DFT results

| Crystal | Space group | Theory | Net moment [μB per atom] |
|---|---|---|---|
| Zr₃₀PtSn₁₈Si₅ | R-3m | r2SCAN | 0.00 |